Computed values

PtMg3 in P6_3cm, hexagonal, interstitial hydrogen (H_{i}) / r2SCAN meta-GGA / binding energy of a single interstitial H atom: 0.09 eV / volume change on inserting one H atom: 2.6 Å3 / change in total magnetic moment of the cell on adding one H atom: 0.00 μB
epsilon-SnAg3, interstitial hydrogen (H_{i}) / r2SCAN meta-GGA / binding energy of a single interstitial H atom: -0.92 eV / volume change on inserting one H atom: 6.3 Å3 / change in total magnetic moment of the cell on adding one H atom: 0.00 μB
ScSi3 in Cmcm, orthorhombic, interstitial hydrogen (H_{i}) / r2SCAN meta-GGA / binding energy of a single interstitial H atom: -0.34 eV / volume change on inserting one H atom: 2.6 Å3 / change in total magnetic moment of the cell on adding one H atom: 0.00 μB
antiperovskite InSc3N in Pm-3m, cubic, interstitial hydrogen (H_{i}) / r2SCAN meta-GGA / binding energy of a single interstitial H atom: -0.27 eV / volume change on inserting one H atom: 1.0 Å3 / change in total magnetic moment of the cell on adding one H atom: 0.00 μB